DFT results

With r2SCAN+rVV10, we obtain for the reaction Ga-O + NH3 → Ga-NH2 + H-O of one molecule with one Ga-O bond in InGaZnO4 glass (at one 1.91 Å bond picked for a low transition state, with the attacked Ga bonded to 5 O, and the leaving O to 2 Ga and 1 In at angles of 104° and 105° to the bond, at the transition state) (remark: a learned potential made the glass; other bonds change too) a distance between the attacked Ga and the leaving O of 2.61 Å, a distance from the molecule-derived N to the attacked Ga site of 2.01 Å, an internuclear distance r from the transferred H to the N of the attacking molecule of 3.12 Å and a separation between the departing oxygen and the hydrogen being transferred of 0.97 Å.